DFT results

RPBE ΔSCF on r²SCAN+rVV10 geometries predicts that a surface W atom (bonded to O and 10 W, and to S of the adsorbate; 1.1 Å below the adsorbate-free surface's top heavy atom) beside reacted EtSH (split into C2H5S (on W) and H (on W)) on W(110), with half a layer of O in threefold hollows (2×1) (coverage 0.88 per nm²) (remark: its lab check passed, but had no case like this; other products may be lower) has a W 4f7/2 BE (vs. EF, one-point calibration to experiment) of 31.55 eV and a W 4f7/2 CLS relative to the substrate component of 0.16 eV.